Simulation summary

a (100)-oriented TaNbRu2 surface (P2/m) (4.5 Å thick film) was studied in r²SCAN, where its work function φ equals 4.53 eV.
a (001)-oriented Ni2Cu3 surface (Immm) (19.0 Å thick film) was studied in PBE, where its work function φ equals 4.52 eV.
a (110)-oriented L10 NiFe surface (10.5 Å thick film) was studied in rVV10, where its work function φ equals 4.90 eV.
a (001)-oriented TiAl4 surface (Immm) (21.1 Å thick film) was studied in PBE, where its work function φ equals 4.64 eV.
Within r²SCAN, a (110)-oriented CsCl-type HfRu surface (13.6 Å thick film) is found to have a work function φ of 4.35 eV.
Within optB88-vdW, a freestanding sheet of HfSnS2Se2 (Pm) (1L) (remark: doubtful) is found to have a work function φ of 6.04 eV.
Within PBE, a neutral vacancy on the Re sublattice (VRe) in a sheet of MoReS4 (supercell size: 36 atoms) is found to have a work function φ of 4.88 eV.
a (110)-oriented NbTaC2 surface (P4/mmm) (11.2 Å thick film) was studied in PBE, where its work function φ equals 3.62 eV.
a (100)-oriented MoCrO4 surface (Cmmm) (9.7 Å thick film) was studied in PBE (remark: not the ground state), where its work function φ equals 5.46 eV.
The (001) surface of CrFe2 (Fmmm) (17.8 Å film) was studied in PBEsol (remark: not the ground state), where its work function φ equals 4.82 eV.
Measurements on V2O3 (R-3c) find a work function of 4.9 eV (photoemission spectroscopy). a (0001)-oriented rhombohedral V2O3 surface (4.8 Å thick film) was studied in PBE, where its work function φ equals 3.22 eV.
Within LDA, a freestanding sheet of VSnS4 (C2/m) (2 monolayers) is found to have a work function φ of 6.16 eV.
Within RPBE, a (100)-oriented Ni2InSb surface (Pmn2_1) (5.7 Å thick film) is found to have a work function φ of 4.13 eV.
The (0001) surface of D019 Ti3Sn (P63/mmc) (9.4 Å film) was studied in PBEsol, where its work function φ equals 4.39 eV.
A (100)-oriented film of SnO2 (~11 Å thick, outermost O replaced by S) was studied in PBEsol, where its work function φ equals 5.70 eV.
Within PBEsol, a (010)-oriented La2GaAl2As surface (Imm2) (8.7 Å thick film) is found to have a work function φ of 3.24 eV.
a (0001)-oriented ScCd3 surface (P6_3/mmc) (12.0 Å thick film) was studied in WC, where its work function φ equals 3.95 eV.
a (110)-oriented TiCrN2 surface (P4/mmm) (4.2 Å thick film) was studied in PBEsol, where its work function φ equals 3.36 eV.
Within LDA, a (001)-oriented HfTiSi4 surface (C2/m) (12.8 Å thick film) is found to have a work function φ of 4.74 eV.
Within PBEsol, a (010)-oriented SrHfRu4Si4 surface (C2/m) (8.3 Å thick film) is found to have a work function φ of 4.29 eV.
a (100)-oriented TaNbTe8 surface (P422) (19.4 Å thick film) was studied in r²SCAN, where its work function φ equals 4.88 eV.
Within PBE, a (001)-oriented MgMnGe surface (P4/nmm) (19.3 Å thick film) is found to have a work function φ of 3.03 eV.
Within PBE, a (110)-oriented CoCuAs4 surface (P-1) (5.8 Å thick film) is found to have a work function φ of 4.68 eV.
a (110)-oriented Hf6Al2CN surface (C2/m) (9.5 Å thick film) was studied in revPBE, where its work function φ equals 2.71 eV.